rhombohedral ZnInGaO4 (IGZO) (R3m), vanadium on the Ga site, ordered model, charge +2, no free-carrier scattering, 1e20 defects/cm³, averaged over directions; r²SCAN + T-matrix and Boltzmann transport (remark: this method missed its lab check on dopants that give free carriers; the real, disordered material conducts heat much less well); phonon thermal conductivity at room temperature with the defect's mass mismatch but unchanged force constants: 24.6 W/m-K
amorphous SiO2 of low density, one Ar atom, at one cell's bottleneck, in a ring of 8 Si and 8 O atoms, centred 2.74 Å from the nearest atom of the undisturbed glass, closest contact Ar to O 2.90 Å; PBE0-D3(BJ) on r²SCAN+rVV10 geometries (remark: not checked against measurements; the glass is a bond-switching model); E_a for permeation (highest transition state on the easiest route through the glass vs. the free gas): 0.04 eV; diffusion barrier (highest point on the lowest-barrier path through the glass, relative to the lowest-energy site): 0.30 eV